First-principles data

| Crystal | Symmetry | Functional | Result |
|---|---|---|---|
| Cr2Se9 | C2/c, no. 15 | r2SCAN+rVV10 | Se–Se nearest-neighbor distance 2.31 Å; NN Cr–Se separation 2.46 Å |
| Cs2Tl3OsO6 | C2/m, no. 12 | r2SCAN meta-GGA | NN Os–O separation 1.87 Å; NN Tl–O separation 2.42 Å; NN Cs–O separation 2.93 Å |
| CsKTl2Br4 | P2/m, no. 10 | r2SCAN+rVV10 | NN Tl–Br separation 3.28 Å; NN K–Br separation 3.36 Å; NN Cs–Br separation 3.48 Å |
| CsAmCdPo3 | Cmcm | r2SCAN+rVV10 | NN Cd–Po separation 2.90 Å; NN Am–Po separation 3.25 Å; NN Cs–Po separation 3.85 Å |
| RbAgPtBr6 | P312 | r2SCAN+rVV10 | NN Pt–Br separation 2.48 Å; NN Ag–Br separation 2.84 Å; NN Rb–Br separation 3.36 Å |
| PbTmInBr6 | P-31c | r2SCAN+rVV10 | NN Tm–Br separation 2.76 Å; NN Pb–Br separation 3.02 Å; NN In–Br separation 3.24 Å |
| CuAu2Ga2 | Cmc2_1, no. 36 | r2SCAN meta-GGA | NN Au–Ga separation 2.61 Å; NN Cu–Ga separation 2.62 Å |
| Tb2GeB2O8 | Pbcn, no. 60 | r2SCAN meta-GGA | NN B–O separation 1.44 Å; NN Ge–O separation 1.72 Å; NN Tb–O separation 2.26 Å |
| K4CrO5 | I4, no. 79 | r2SCAN meta-GGA | NN Cr–O separation 1.66 Å; NN K–O separation 2.57 Å |
| KNaPdTe2 | Cmc2_1, no. 36 | r2SCAN+rVV10 | NN Pd–Te separation 2.65 Å; NN Na–Te separation 3.15 Å; NN K–Te separation 3.38 Å |
| YSn2Se4 | Cmcm | r2SCAN+rVV10 | NN Sn–Se separation 2.82 Å; NN Y–Se separation 2.83 Å |
| La2GeBr2 | P-3m1, no. 164 | r2SCAN+rVV10 | NN La–Ge separation 3.07 Å; NN La–Br separation 3.09 Å |
| SnCl4·5H2O | C2/c, no. 15 | r2SCAN+rVV10 | NN O–H separation 0.97 Å; NN Sn–O separation 2.11 Å; NN H–Cl separation 2.25 Å; NN Sn–Cl separation 2.41 Å |
| Mg8PtGa2 | C2/m, no. 12 | r2SCAN meta-GGA | NN Mg–Pt separation 2.66 Å; NN Mg–Ga separation 2.78 Å |
| CuAuAl2O4 | P-6m2, no. 187 | r2SCAN meta-GGA | NN Cu–O separation 1.86 Å; NN Al–O separation 1.91 Å; NN Au–O separation 2.12 Å |
| Li2Ce2As2O | I4/mmm, no. 139 | r2SCAN meta-GGA | NN Li–O separation 2.14 Å; NN Ce–O separation 2.33 Å; NN Li–As separation 3.00 Å |
| CaAl2Si2O8 (CAS2) | P2_1, no. 4 | r2SCAN meta-GGA | NN Si–O separation 1.60 Å; NN Al–O separation 1.72 Å; NN Ca–O separation 2.36 Å |
| RuIrGaAl | Pmmm, no. 47 | r2SCAN meta-GGA | NN Ir–Al separation 2.59 Å; NN Ru–Ga separation 2.59 Å |
| Ba6RhS2Cl3 | C2/m, no. 12 | r2SCAN+rVV10 | NN Ba–Rh separation 3.00 Å; NN Ba–S separation 3.15 Å; NN Ba–Cl separation 3.25 Å |
| TlCoUS3 | Cmcm | r2SCAN meta-GGA | NN Co–S separation 2.27 Å; NN U–S separation 2.71 Å; NN Tl–S separation 3.26 Å |
| Ca5Pd6Ge6 | Im-3m | r2SCAN meta-GGA | NN Pd–Ge separation 2.57 Å; NN Ca–Ge separation 3.06 Å; NN Ca–Pd separation 3.10 Å |
| La2YMg | P4mm, no. 99 | r2SCAN meta-GGA | NN Y–Mg separation 3.31 Å; NN La–Mg separation 3.48 Å; NN La–Y separation 3.68 Å |
| LaFe2SnO6 | P1, no. 1 | r2SCAN+U | NN Fe–O separation 1.96 Å; NN Sn–O separation 2.06 Å; NN La–O separation 2.34 Å |
| KSrAs | Pnma, no. 62 | r2SCAN+rVV10 | NN Sr–As separation 3.10 Å; NN K–As separation 3.38 Å |